When Ca$_3$InCoO$_6$ (#167) is calculated with PBE+U, the net magnetization is 0.00 μB/atom.